Computed values

second variant of the Σ17(410) grain boundary in copper with carbon occupying interstice 2
functional: DFT (r2SCAN)
segregation energy per point defect: -0.57 eV
grain-boundary free volume: 0.466 Å

Cu Σ5(210) grain boundary with substitutional S at the tight site in a 2-fold supercell
functional: r2SCAN (VASP, on a learned potential's structure, cutoff ev: 450, mesh ang: 32)
segregation energy per point defect: -1.07 eV
grain-boundary energy γGB: 0.41 J m⁻²

a (10-12) grain boundary in Ru with O in hole 2
functional: r2SCAN (our DFT code, on a learned potential's structure, mesh ang: 32)
segregation energy per point defect: -1.85 eV
grain-boundary energy γGB: -0.71 J m⁻²

Ru (101̄3) GB decorated with S on the contracted substitutional site
functional: DFT (r2SCAN)
segregation energy per point defect: -0.95 eV
grain-boundary free volume: 0.640 Å